DFT (r2SCAN) gives the recoil ejection of Pt from the surface of bare Pt(111) (kick 25° from the outward normal at a random open azimuth to the Pt atom, which has 9 Pt-Pt bonds to the surface and is outermost, 0.80 nm² cell at 0 K) a mean length of the Pt-Pt bonds anchoring it to the surface, before the kick of 2.78 Å, a Bader charge on the kicked Pt atom before the kick of -0.05 e and an avg. Bader charge (bonded Pt neighbors, pre-kick) of -0.02 e.